Task: estimate the MACE-MPA-0 (machine-learned potential) result for Sc$_4$Au$_6$CuAg in #107.
Answer: bulk modulus B 116 GPa

Task: estimate the PET-MAD-S 1.6 (machine-learned potential) result for ordered Sn$_{0.2}$Si$_{0.8}$C in #156.
Answer: bulk modulus B 195 GPa

Q: What does PBEsol give for HfPtAg2 in I4/mmm?
A: The bulk modulus B is 169 GPa.

Task: estimate the MACE-MPA-0 (machine-learned potential) result for TiRu2RhAl2 in Cmmm.
Answer: bulk modulus B 223 GPa